r²SCAN+rVV10//rev-vdW-DF2 predicts that CH4 on NbSi2(10-12) with Si termination and an Cl precoverage of 3.9 per nm² (cell cross-section 1.53 nm^2) (remark: the same calculation in rev-vdW-DF2 missed its lab check on clean surfaces) has an adsorption energy E_ads (negative = bound) of -0.16 eV and a ΔE_ads relative to the clean surface (positive = weaker adsorption) of -0.02 eV.
RPBE-D3//r²SCAN+rVV10 gives SiH(NMe2)3 adsorbed on bare MgO(100) (non-dissociative adsorption, θ = 0.71 nm⁻²) (remark: not checked against measurements) an adsorption energy (negative if bound) of -1.18 eV.
r²SCAN+rVV10 predicts that SiMe3(NMe2) adsorbed on AlN(10-10), with one NH2 on each top Al and one H on each top N (non-dissociative adsorption, θ = 1.08 nm⁻²) (remark: not checked against measurements) has an adsorption energy (negative if bound) of -0.60 eV.
rev-vdW-DF2 predicts that (CH3)2NNH2 adsorbed on Mo(110) precovered with 4.5 N(CH3)2 per nm² (1.12 nm² cell) (remark: this method missed its lab check on clean surfaces; the layer rearranges into a higher form than its reference, and a lower one may exist) has an adsorption energy E_ads (negative = bound) of -0.45 eV and a ΔE_ads relative to the clean surface (positive = weaker adsorption) of 1.33 eV.